First-principles data

DFT-PBE predicts that ErHf2B6 in P6/mmm has a bulk modulus of 221 GPa.
r2SCAN+rVV10 gives BiCuSe2 in P3m1 a bulk modulus of 68 GPa.
DFT (r2SCAN) predicts that MnFeCo2 in Fm-3m has a bulk modulus of 203 GPa.
DFT (r2SCAN) predicts that EuNiGa4 in Cmcm has a bulk modulus of 78 GPa.
r2SCAN+rVV10 gives CsAsSO6 in P21/m a bulk modulus of 38 GPa.
DFT (r2SCAN) predicts that alpha-RuP4 has a bulk modulus of 157 GPa.
DFT-PBE predicts that Y2ScB5 in Cmcm has a bulk modulus of 149 GPa.
DFT (r2SCAN) gives LuPt2Si2 in C2/m a bulk modulus of 166 GPa.
DFT (r2SCAN) gives MgMnO3 in R-3 a bulk modulus of 184 GPa.
DFT (r2SCAN) predicts that La2FeReN5 in P4/mcc has a bulk modulus of 221 GPa.
r2SCAN+U gives KZrVF7 in Pnna a bulk modulus of 41 GPa.
DFT (r2SCAN) gives BP3N6 in P21 a bulk modulus of 201 GPa.
r2SCAN+rVV10 gives CsGa25Ge23Te24 in R3 a bulk modulus of 15 GPa.
DFT (r2SCAN) predicts that CaAl2SiO6 in C2 has a bulk modulus of 150 GPa.
r2SCAN+rVV10 gives ScOCl in Pmmn a bulk modulus of 40 GPa.
DFT (r2SCAN) gives ScTaVB6 in P-6m2 (spin-restricted) a bulk modulus of 265 GPa.